Computed values

Crystal & Case & Functional & Remark & Result \\
\hline
gaseous WO2Et2 & name: diethyldioxotungsten & ωB97M-V//ωB97X-D3(BJ) & - & change in the cation's energy on relaxing from the neutral's geometry (the cation is rearranged) -0.72 eV; change in the anion's energy on relaxing from the neutral's geometry -0.59 eV \\
RhCl3 adsorbed on Al/Rh-terminated RhAl(110) & - & r2SCAN+rVV10//rev-vdW-DF2 & the same calculation in rev-vdW-DF2 missed its lab check; some starts fell apart, so it may be short-lived & adsorption energy (negative if bound) -4.97 eV; formation energy (against Rh(s), HCl(g) and H2(g)) -2.37 eV \\
the gas-phase ion-pair formation e⁻ + SiCl(NMe2)2 → Si(NMe2)2⁺ + Cl⁻ + e⁻ & - & B2GP-PLYP-D3(BJ)//ωB97X-D3(BJ) & not checked against measurements & thermochemical threshold energy at 0 K 6.76 eV \\
step in which adsorbed C2H4 and adsorbed O react to give adsorbed CH2CH and adsorbed OH on Mo(111) & - & harmonic transition-state theory on r2SCAN+rVV10//rev-vdW-DF2 & the same calculation in rev-vdW-DF2 missed its lab check on barriers & log10 of the forward rate constant in s⁻¹ (200 °C, per site at unit coverages) 1.4; log10 of the forward rate constant in s⁻¹ (300 °C, per site at unit coverages) 3.4; log10 of the forward rate constant in s⁻¹ (400 °C, per site at unit coverages) 4.8; log10 of the backward rate constant in s⁻¹ (300 °C, per site at unit coverages) 7.7 \\
carbon-doped oxide (SiCOH) with one CH3 for every three Si (amorphous Si30C10O55H30 model) & reaction Si-O + HF → Si-F + H-O of one molecule with one Si-O bond, at one 1.61 Å bond picked as typical, with the attacked Si bonded to 4 O, and the leaving O to 2 Si at an angle of 132° to the bond & r2SCAN on r2SCAN+rVV10 geometries & not checked against measurements; the glass is a bond-switching model & energy of the molecule beside the bond before it reacts (relative to the free gas and the empty glass) -0.34 eV \\
La-doped m-Hf0.5Zr0.5O2 (P21/c), 6.25 cat% La, with 1.56% compensating O vacancies & clamped to the polar phase's (111) plane at +3% biaxial strain, in its own lowest orientation, one quasi-random Hf15Zr15La2O63 cell & r2SCAN+rVV10 & not checked against measurements & mean static permittivity (at fixed strain) 20.7; static permittivity normal to the film (at fixed strain, with its long axis at about 55° to the film's normal, its twofold axis at about 55° to the film's normal and the normal within its obtuse angle) 20.6; mean optical permittivity 4.82; lowest principal static permittivity (at fixed strain) 17.5; middle principal static permittivity (at fixed strain) 21.1; highest principal static permittivity (at fixed strain) 23.6 \\
amorphous Al2O3 with 7.2 OH per nm² & full inhibitor layer of pentanenitrile (bound by BuCN + H* → C5H10N*), 1.11 nm² cell, 4.5 molecules per nm² & r2SCAN+rVV10 & this method missed its lab check on layers' densities and losses; one patch of a glass that a learned potential made; sensitive to the site; the slab has a lower form; this layer may not form & mean reaction energy per molecule -1.16 eV; reaction energy of putting back the most weakly held molecule -0.84 eV \\
TiO2 (rutile) & (111) film at -2% biaxial strain, space group Cm, the ideal rutile cell's axes a ≤ b, single domain at 0 K and fixed strain & PBEsol & the same calculation in r2SCAN+rVV10 missed its lab check; functionals disagree on whether it's polar; seems to include a switch that may be irreversible; the cell is polar, so this may be a frozen ferroelectric's response; its symmetry isn't settled; r2SCAN+rVV10 missed a lab check of how strain shifts anatase's soft mode; undoped rutile TiO2 comes out much too soft & polarization induced by 1 MV/cm (normal to the film, in the softer sense) 38.99 μC/cm²; energy density stored at 1 MV/cm (normal to the film, in the softer sense) 7.43 J/cm³ \\
the gas-phase dissociation CClBr⁻ → CBr + Cl⁻ & - & ωB97M-V//ωB97X-D3(BJ) & not checked against measurements & dissociation energy at 0 K 1.56 eV \\
the gas-phase dissociative electron attachment e⁻ + SbO(OH) → Sb(OH) + O⁻ & - & PBE0-D3(BJ)//ωB97X-D3(BJ) & not checked against measurements & thermochemical threshold energy at 0 K 3.24 eV \\
gas-phase dissociative electron attachment e⁻ + SbH2(NMe2) → SbH(NMe2) + H⁻ & - & PBE0-D3(BJ)//ωB97X-D3(BJ) & not checked against measurements & thermochemical threshold energy at 0 K 1.95 eV \\
one nitrogen atom incorporated on the niobium sublattice of NbSi2 at 4.1 Å below the silicon-terminated (10-12) face & N relaxes off the site & rev-vdW-DF2 & this method missed its lab check on pure metals & substitution energy (N taken from gaseous NH3 minus 3/2 H2, Nb returned to solid Nb) 4.96 eV \\
(0001) surface of α-quartz (SiO2) with 9.7 geminal silanol groups per nm² & C atom (in a molecule with no bond to the surface; bonded to 3 H and N; one of 2 alike) of intact adsorbed HNMe2, coverage 0.70 per nm² & r2SCAN on r2SCAN+rVV10 geometries & - & Bader charge of C (ground state) 0.38 e; Bader charge of C (with the core hole, counting its charge) -0.76 e; adsorbate's gain of Bader electrons with the core hole (which overstates the charge transfer) 0.08; range of the initial-state C 1s shifts over the like atoms (highest less lowest) 0.11 eV \\
an isolated pair of neutral N and Ti atoms & lowest electronic state found, classical scattering by the repulsive part of the potential, by centre-of-mass energy & scalar-relativistic ωB97M-V & not checked against measurements & momentum-transfer cross section (at 100 eV) 1.93 Å²; momentum-transfer cross section (at 300 eV) 1.15 Å²; momentum-transfer cross section (at 1000 eV) 0.527 Å²; momentum-transfer cross section (at 3000 eV) 0.211 Å² \\
the gas-phase dissociative electron attachment e⁻ + NHiPr → MeCH=NH + CH3⁻ & parent molecule: isopropylaminyl radical & r2SCAN-D4//ωB97X-D3(BJ) & not checked against measurements & thermochemical threshold energy at 0 K 0.84 eV \\
rock-salt phase of Al0.67Sc0.33N containing 18.8 at.% Mg (cation basis) with a compensating N-site vacancy fraction of 6.25% & stress-free, one quasi-random Al23Sc16Mg9N45 cell & r2SCAN & the same calculation in HSE06 missed its lab check & computed band gap (counting any defect levels) 1.4 eV \\